Simulation summary

DD-PBE0 on HSE06 geometries gives Cd on Si's site in diamond cubic Si (space group Fd-3m) (charge -1, spin 1/2, about Cs symmetry) (remark: sensitive to the k-mesh) a total spin-up minus spin-down population of the Cd atoms of 0.11 electrons and a total spin-up minus spin-down population of the Si atoms of 0.89 electrons.